Simulation summary

## rhombohedral LiTaSe3 (R3c, No. 161)
GGA-PBEsol results
average electron effective mass: 0.34 m₀

## BiSe2 (P-1), at 3 GPa
HSE06+D3(BJ) results
average electron effective mass: 0.13 m₀

## rhombohedral zinc selenide (ZnSe) (R-3m, No. 166)
r²SCAN+D3(BJ) results
average electron effective mass: 0.22 m₀
experiment: ZnSe (cubic, F-43m): electron mass = 0.16 m_e

## triclinic CH8N4O4S (P-1, No. 2)
optB88-vdW results
remark: doubtful
average electron effective mass: 7.16 m₀

## wurtzite gallium phosphide, [1-100], [0001] shear strain component = +3%
r²SCAN results
average electron effective mass: 0.30 m₀
experiment: GaP (F-43m): electron mass = 0.25 m_e (n-type, cyclotron mass, B along [100], pulsed-field cyclotron resonance)

## triclinic H3CdSI3 (P1, No. 1)
HLE16 results
average electron effective mass: 0.44 m₀

## hexagonal tungsten diselenide (WSe2) (P-6m2, No. 187), at 8 GPa
AK13 results
average electron effective mass: 0.55 m₀

## monoclinic C5Cl3MnO5Sn (P2_1/c, No. 14), +1% (001) biaxial strain
LDA results
average electron effective mass: 1.66 m₀

## triclinic C10H8Cl2F2N2Pt (P-1, No. 2), at 0.5 GPa
r²SCAN+rVV10 results
average electron effective mass: 2.03 m₀

## monoclinic Rb2Al2BiAsH2 (Pm, No. 6), under uniaxial strain of -2.4% in the [010] direction
r²SCAN results
average electron effective mass: 0.15 m₀

## trigonal CsMgIrCl6 (P312, No. 149)
HLE17 results
remark: doubtful
average electron effective mass: 5.33 m₀

## trigonal In2AlPAs2 (P3m1, No. 156), at 1.5 GPa
GGA-PBEsol results
average electron effective mass: 0.05 m₀

## tetragonal Cs2InCl5 (P4/mmm, No. 123), under uniaxial strain of +1% in the [100] direction
GGA-PBEsol results
average electron effective mass: 0.63 m₀

## orthorhombic selenium dioxide (SeO2) (P2_12_12_1, No. 19)
SCAN results
remark: doubtful
average electron effective mass: 1.27 m₀

## trigonal LuZrSbO6 (P312, No. 149)
vdW-DF-C09 results
average electron effective mass: 0.42 m₀

## monoclinic Y2CuAgSe4 (Pm, No. 6), +1.2% (001) biaxial strain
GGA-PBEsol results
average electron effective mass: 0.64 m₀